Calculated properties

formula & space group & case & method & remark & result \\
\hline
reaction HF* → F* + H* on Ru/Si-terminated CsCl-type RuSi(110) precovered with 14.4 F per nm² & - & A = 0.97 nm² & harmonic transition-state theory on r2SCAN+rVV10//rev-vdW-DF2 & the same calculation in rev-vdW-DF2 missed its lab check on clean surfaces' barriers; the layer has a lower arrangement that the search missed; the surface itself rearranges; counts from the reactant's rearranged layer; the search may have missed a lower arrangement of the layer; may include a further rebuilding of the surface; the layer is metastable & log10 of the reactive uptake coefficient at 300 °C, excluding site blocking by the layer -11.1 \\
Al:Hf$_{0.75}$Zr$_{0.25}$O$_2$ in the antipolar Pbca phase, 6.25 cation% Al, with compensating V_O on 1.56% of O sites & - & fully relaxed Hf$_{23}$Zr$_7$Al$_2$O$_{63}$ supercell, one special quasi-random structure & r2SCAN+rVV10 & - & effective coordination number of oxygen 3.3; average first-shell bond length of O 2.114 angstrom \\
a-InZnO (In:Zn = 1:5) & - & Zn atom (bonded to 4 O; 3.22 Å from the defect) at an O vacancy holding one H (charge +1; as H on metal; the missing O was bonded to 1 In and 3 Zn; nearest metals Zn at 2.0 Å, Zn at 2.2 Å, In at 2.6 Å, Zn at 2.7 Å and Zn at 3.2 Å) & DFT (r2SCAN) & such values missed their lab check; a learned potential made the glass & ⁶⁷Zn quadrupole coupling C_Q (eQV_zz/h) 16.6 MHz; asymmetry parameter η of the electric field gradient tensor 0.68 \\
α-cristobalite SiO$_2$(101) surface with 4.9 single silanol groups/nm² & - & reaction O-Zr(MeCp)2(OMe)* + H2O → O-Zr(MeCp)2(OH)* + MeOH (co-reactant's ligand exchange; following O-H* + Zr(MeCp)2Me(OMe) → O-Zr(MeCp)2(OMe)* + CH4; the grafted Zr is bonded to one O of the surface), simulation cell of area 1.63 nm² & r2SCAN+rVV10 & - & length of the newly formed Zr–O bond in the product 2.01 angstrom \\
non-crystalline TiO$_2$ & - & reaction Ti-O + CH3OH → Ti-OCH3 + H-O of one molecule with one Ti-O bond, lowest located in a site search for this bond type & r2SCAN on r2SCAN+rVV10 geometries & barely checked against measurements; a learned potential made the glass; probably about 0.2 eV too low, to judge by coupled cluster on molecules; the search is unsure in glasses with a metal; the molecule may have easier ways to react; the attacked bond doesn't fully break & saddle-point energy (isolated molecule + pristine glass taken as zero) 0.59 eV \\
gas-phase protolysis Ni(dmap)2 + CH3OH → Ni(CH3O)(dmap) + Hdmap & - & Hdmap: 1-dimethylamino-2-propanol, dmap: 1-dimethylamino-2-propoxide & ωB97X-D3(BJ) & - & entropy of reaction at 298 K and 1 bar 79.0 J/(mol K); ZPE correction to ΔH$_{rxn}$ -5.3 kJ mol⁻¹ \\
Sb-doped 2H-MoSe$_2$ (P63/mmc) with 2.08% of Se sites substituted (6.7×10²⁰ cm⁻³) & - & non-SOC calculation, bulk layered phase, ordered array of charge-neutral dopants, undoped lattice constants from r2SCAN+rVV10 & TASK on r2SCAN+rVV10 geometries & not checked against measurements & free holes per dopant 1 \\
monoclinic HfO$_2$ & P2$_1$/c & C$_{\mathrm{O}}$–Sr$_{\mathrm{Hf}}$ complex, q = -1, S = 1/2, 3-fold coordinated O site with a mean Hf–O distance of 2.08 Å, approximate C1 symmetry & r2SCAN on HSE06 geometries & - & total carbon spin population 0.71 electrons; total hafnium spin population 0.07 electrons; total oxygen spin population 0.22 electrons; total strontium spin population 0.00 electrons \\
gas-phase dissociative ionization e⁻ + Te(NEtMe)2 → Te(NEtMe)⁺ + NEtMe + 2 e⁻ & - & - & ωB97M-V//ωB97X-D3(BJ) & not checked against measurements; a ground state's spin is unsure; spin-contaminated & thermochemical threshold at 0 K 9.11 eV \\
gallium and phosphorus co-doped tetragonal-phase Hf$_{0.5}$Zr$_{0.5}$O$_2$ (P42/nmc), at 9.38% and 9.38% of cation sites, respectively & - & fully relaxed Hf$_{13}$Zr$_{13}$Ga$_3$P$_3$O$_{64}$ supercell, one special quasi-random structure & DFT (LDA) & not checked against measurements; the tetragonal cell is distorted, and is tetragonal only on average & orientationally averaged ε$_∞$ 5.05 \\
OH-modified Si(111) with one Si–OH bond at every surface Si atom & - & band of the Si-O stretch of O bonded to Hf and Si (mixed with the bend of OH bonded to Si; one mode per cell) at the reacting site after the step O-H* + HfCl4 → O-HfCl3* + HCl, simulation cell of 1.2 nm² & r2SCAN+rVV10 & not checked against measurements; an idealized termination; the product may have lower forms & I$_{IR}$ per cell (E ⊥ surface) 190 km/mol \\
amorphous In-Ga-Zn-O (In:Ga:Zn = 1:3:2) & - & In atom (neighbours O at 2.06, 2.11, 2.12, 2.15 and 2.29 Å; nearest metal Ga at 3.03 Å), undefected host, quenched structure no. 6 & HSE06 ΔSCF on r2SCAN geometries & not checked against measurements; a learned potential made the glass & In 3d core-level binding energy shift relative to the In average in the defect-free film 0.52 eV \\